Crystal	Symmetry	Case	Functional	Remark	¹⁷O hyperfine coupling (A_xx + A_yy + A_zz)/3 [MHz]	¹⁷O axial hyperfine parameter b with A∥ = a + 2b [MHz]	Nuclear quadrupole coupling constant of ¹⁷O [MHz]	Spin density integrated over the atom's Voronoi cell [electrons]
alpha-aluminum(III) oxide	No. 167	point defect Zn_Al, charge 0, spin 1/2, about C1 symmetry, nucleus: O with 3 Al at 1.89 to 1.99 Å and 1 Zn at 2.08 Å, with the most spin	PBEsol on HSE06 geometries	not a gapped ground state in this method	-19.7	-35.2	-3.60	0.222